Simulation summary

a free-standing (111) film of 8 cation layers cut from polar orthorhombic (Pca21) Hf0.5Zr0.5O2, polar axis c, Hf and Zr in alternate planes, in-plane lattice relaxed, with areas as cut, bare / r2SCAN+rVV10 (remark: this method missed its lab check) / expansion (+) or contraction (−) of the 1–2 cation layer spacing relative to bulk (numbering starts at the face the polarization points toward): 0.8 % / expansion (+) or contraction (−) of the 2–3 cation layer spacing relative to bulk (numbering starts at the face the polarization points toward): 1.1 % / expansion (+) or contraction (−) of the 3–4 cation layer spacing relative to bulk (numbering starts at the face the polarization points toward): 1.1 % / expansion (+) or contraction (−) of the 4–5 cation layer spacing relative to bulk (numbering starts at the face the polarization points toward): 1.2 % / expansion (+) or contraction (−) of the 5–6 cation layer spacing relative to bulk (numbering starts at the face the polarization points toward): 1.2 % / expansion (+) or contraction (−) of the 6–7 cation layer spacing relative to bulk (numbering starts at the face the polarization points toward): 1.1 %
freestanding (100)-oriented tetragonal ZrO2 (P42/nmc) thin film with a thickness of 8 cation layers, indices referred to a 3.6 × 3.6 × 5.2 Å cell, 1 × (2 N substituting for 3 O) per 37 Å² surface cell on each side / r2SCAN+rVV10 (remark: not checked against measurements; it may have no barrier to the lower form; only metastable) / surface relaxation of the metal-layer spacing d_1,2 compared with the bulk crystal (first layer outermost, mean of both surfaces): -7.6 % / surface relaxation of the metal-layer spacing d_2,3 compared with the bulk crystal (first layer outermost, mean of both surfaces): -5.6 % / surface relaxation of the metal-layer spacing d_3,4 compared with the bulk crystal (first layer outermost, mean of both surfaces): 6.7 % / surface relaxation of the metal-layer spacing d_4,5 compared with the bulk crystal (first layer outermost, mean of both surfaces): -5.0 %
m-HfO2 (011) slab in vacuum (P21/c, 12 cation layers), uncovered surfaces / r2SCAN+rVV10 (remark: this method missed its lab check) / surface relaxation of the metal-layer spacing d_1,2 compared with the bulk crystal (first layer outermost, mean of both surfaces): -17.6 % / surface relaxation of the metal-layer spacing d_2,3 compared with the bulk crystal (first layer outermost, mean of both surfaces): 6.1 % / surface relaxation of the metal-layer spacing d_3,4 compared with the bulk crystal (first layer outermost, mean of both surfaces): -2.8 % / surface relaxation of the metal-layer spacing d_4,5 compared with the bulk crystal (first layer outermost, mean of both surfaces): 0.9 % / surface relaxation of the metal-layer spacing d_5,6 compared with the bulk crystal (first layer outermost, mean of both surfaces): -0.6 % / surface relaxation of the metal-layer spacing d_6,7 compared with the bulk crystal (first layer outermost, mean of both surfaces): 0.3 %